First-principles data

CuAu-ordered InGaP2 (P-4m2) / LDA / energy of mixing from InP and GaP in the F-43m structure 19.24 meV/atom